| crystal | system | theory | mean length of the stretching bonds [Å] |
|---|---|---|---|
| hydroxylated (101) face of α-cristobalite SiO2 with 4.9 OH nm⁻² present as single silanols | band of the antisymmetric Si-O stretch of O bonded to two Si (one mode per cell) at the reacting site before the step O-SiMe3* + AlCl3 → O-AlCl2* + SiMe3Cl (earlier: SiMe3(NMe2) binds at O-H and loses NMe2 as HNMe2), computational cell 1.6 nm² in area | DFT (PBEsol) | 1.637 |